Simulation summary

With DFT-PBEsol, we obtain for Ge [Ia-3, no. 206] (-3% equibiaxial strain in (111), other strain components zero) a nearest-neighbor distance averaged over all atoms of 2.436 Å, a shortest Ge–neighbor distance in the first coordination shell of 2.436 Å and a longest Ge bond length in the first coordination shell of 2.452 Å.